Relaxed structures from a DFT study of the aqueous equilibrium [Pd(C2H3O2)(H2O)3]⁺ + C2H3O2⁻ ⇌ [Pd(C2H3O2)2(H2O)2] + H2O; ligand, in any protonation state: acetate

They can include metastable forms and fragments. Learned potentials proposed many of the starting structures.

A dissolved species (4 C, 10 H, 6 O and 1 Pd atoms, singlet), relaxed in B3LYP-D4 in a continuum of water:
21
pbc="F F F"
Pd 0.013 -0.015 -0.032
O -1.864 -0.235 -0.748
C -2.621 -1.27 -0.624
C -4.005 -1.131 -1.208
O -2.283 -2.325 -0.041
H -4.406 -2.117 -1.478
H -4.003 -0.461 -2.078
H -4.657 -0.69 -0.436
O 1.891 0.206 0.684
C 2.641 1.248 0.577
C 3.984 1.152 1.256
O 2.306 2.299 -0.015
H 4.721 1.774 0.731
H 4.328 0.111 1.317
H 3.873 1.541 2.282
O 0.116 -1.934 0.682
O -0.09 1.905 -0.745
H -0.835 -2.261 0.504
H 0.253 -1.94 1.646
H -0.224 1.911 -1.709
H 0.86 2.233 -0.565

A dissolved species (4 C, 8 H, 5 O and 1 Pd atoms, singlet), relaxed in B3LYP-D4 in a continuum of water:
18
pbc="F F F"
Pd 0.097 -0.393 0.516
O 0.125 0.115 -1.434
C 0.223 -0.669 -2.453
C 0.154 0.008 -3.798
O 0.338 -1.913 -2.373
H 0.521 1.042 -3.744
H 0.721 -0.567 -4.542
H -0.903 0.032 -4.111
O -0.099 1.482 1.346
C -0.111 0.98 2.526
C -0.282 1.818 3.74
O 0.003 -0.293 2.582
H -1.361 1.88 3.961
H 0.098 2.832 3.561
H 0.221 1.352 4.597
O 0.346 -2.395 0.115
H 0.333 -2.402 -0.907
H -0.423 -2.91 0.417

A dissolved species with 12 outer waters (4 C, 34 H, 18 O and 1 Pd atoms, singlet), relaxed in B3LYP-D4 in a continuum of water:
57
pbc="F F F"
Pd 0.27 -0.581 -0.245
O -1.637 -0.555 -0.944
C -2.468 -1.542 -0.983
C -3.86 -1.203 -1.447
O -2.157 -2.719 -0.694
H -4.576 -1.95 -1.081
H -3.866 -1.224 -2.55
H -4.149 -0.194 -1.126
O 2.178 -0.596 0.446
C 2.776 0.367 1.069
C 4.167 0.053 1.555
O 2.26 1.488 1.257
H 4.548 0.865 2.186
H 4.827 -0.074 0.682
H 4.166 -0.897 2.109
O 0.385 -2.609 -0.198
O 0.157 1.461 -0.231
H -0.564 -2.875 -0.375
H 0.592 -2.916 0.753
H 0.34 1.873 -1.133
H 0.938 1.688 0.358
O 0.852 -3.397 2.223
H 0.24 -4.161 2.359
H 1.771 -3.755 2.255
O 0.365 5.246 -1.98
H -0.358 5.694 -2.446
H 0.102 5.254 -1.024
O -1.975 2.983 0.756
H -2.595 3.073 -0.007
H -1.303 2.34 0.445
O -2.008 1.437 -2.893
H -1.132 1.879 -2.909
H -1.899 0.734 -2.217
O -3.239 -4.399 1.201
H -3.789 -5.075 0.777
H -2.946 -3.811 0.468
O 3.508 -4.12 2.102
H 3.694 -5.063 1.982
H 3.637 -3.713 1.209
O -0.245 5.058 0.67
H -0.603 5.831 1.132
H -0.937 4.345 0.75
O -1.023 -5.395 2.497
H -0.759 -6.212 2.047
H -1.821 -5.079 2.005
O 3.664 -2.814 -0.309
H 3.118 -2.029 -0.074
H 3.123 -3.305 -0.945
O 2.39 4.337 1.391
H 1.459 4.55 1.164
H 2.432 3.362 1.389
O -3.617 3.117 -1.467
H -3.058 2.544 -2.054
H -3.617 3.989 -1.892
O 0.485 2.632 -2.554
H 1.29 2.442 -3.06
H 0.47 3.618 -2.399
